Computed values

compound, system, method, remark, overall reaction energy per atom removed [eV]
(100) surface of β-ZrF₄, "reaction Zr* + 4 F* + 2 H2O(g) → Zr vacancy + ZrF2(OH)2(g) + 2 HF(g) at a top Zr atom (originally bonded to 6 F), 1.54 nm² surface cell", rev-vdW-DF2//r2SCAN+rVV10, r2SCAN+rVV10 missed its lab check on which materials etch, 3.62
pristine β-Ga₂O₃(010), "reaction Ga* + 3 HCl(g) + 2 CH3CN(g) → Ga vacancy holding 3 H + GaCl3(CH3CN)2(g) at a top Ga atom (originally bonded to 3 O), 1.37 nm² surface cell", r2SCAN+rVV10, "not checked against measurements; the surface is metastable, as it has a lower form", -5.13